{"formula": "ordered In0.25Ga0.75S", "sg": "Cmce", "xc": "HSE06", "computed band gap Eg [eV]": 2.22}
{"formula": "zinc-blende ZnS", "sg": "F-43m", "xc": "an optimally tuned hybrid with spin-orbit coupling", "computed band gap Eg [eV]": 3.86, "experiment": "band gap 3.8 eV (sphalerite, p-type)"}
{"formula": "LiLa2O6As", "sg": "P2/c", "xc": "HSE06", "computed band gap Eg [eV]": 5.54}
{"formula": "Chevrel-phase Mo3MgSe4", "sg": "P-1", "xc": "HSE06", "computed band gap Eg [eV]": 1.92}
{"formula": "CrGeRuO6", "sg": "P4_2nm", "xc": "r2SCAN+U", "computed band gap Eg [eV]": 0.23}
{"formula": "SrBeAlB2O6F", "sg": "R3", "xc": "HSE06", "computed band gap Eg [eV]": 5.89}
{"formula": "copper(I) azide", "sg": "I4_1/amd", "xc": "HSE06+D3", "computed band gap Eg [eV]": 2.71, "experiment": "CuN3 (I41/a): band gap 4.17 eV"}
{"formula": "SrMgH4", "sg": "Cmc21", "xc": "DD-RSH-CAM with spin-orbit coupling", "computed band gap Eg [eV]": 4.72}
{"formula": "Ni2GaAl2", "sg": "P-3m1", "xc": "r2SCAN", "computed band gap Eg [eV]": 0.00}
{"formula": "layered perovskite lanthanum dititanate", "sg": "P2_1", "xc": "r2SCAN", "computed band gap Eg [eV]": 3.31, "experiment": "band gap 3.8 eV (monoclinic perovskite)"}
{"formula": "AgAlTe2", "sg": "P-4m2", "xc": "DD-r2SCANH with spin-orbit coupling", "computed band gap Eg [eV]": 1.56, "experiment": "AgAlTe2 (chalcopyrite, I-42d): band gap 2.27 eV (300 K)"}
{"formula": "Hf-Au-Bi compound Hf5AuBi2", "sg": "Pnma", "xc": "r2SCAN+rVV10", "computed band gap Eg [eV]": 0.00}
{"formula": "BePO2N", "sg": "Cc", "xc": "HSE06", "computed band gap Eg [eV]": 7.97}
{"formula": "scandium tungsten oxide Sc6WO12", "sg": "R-3", "xc": "r2SCAN", "computed band gap Eg [eV]": 2.93}
{"formula": "CuPt-ordered Ga0.5Al0.5As", "sg": "R3m", "xc": "r2SCAN", "computed band gap Eg [eV]": 1.34}
{"formula": "MgIn2P4", "sg": "I-42d", "xc": "HSE06", "computed band gap Eg [eV]": 1.75}
{"formula": "thallium gallium telluride TlGa5Te8", "sg": "I-4m2", "xc": "r2SCAN+rVV10", "computed band gap Eg [eV]": 0.78}
{"formula": "CuGaC4N4", "sg": "P-43m", "xc": "HSE06", "computed band gap Eg [eV]": 5.62}
{"formula": "Mg2GeS3", "sg": "P2_1/c", "xc": "HSE06+D3", "computed band gap Eg [eV]": 1.25}
{"formula": "Au2InAlTe4", "sg": "I222", "xc": "HSE06", "computed band gap Eg [eV]": 1.60}
{"formula": "IrPTe", "sg": "Pbca", "xc": "r2SCAN", "computed band gap Eg [eV]": 1.05}
{"formula": "yttrium molybdenum nitride YMoN3", "sg": "C2/c", "xc": "HSE06", "computed band gap Eg [eV]": 2.98}
{"formula": "Si2P2S", "sg": "Cmc2_1", "xc": "DD-r2SCANH", "computed band gap Eg [eV]": 2.46}
{"formula": "iron cobalt boride FeCo2B", "sg": "Pnma", "xc": "r2SCAN", "computed band gap Eg [eV]": 0.00}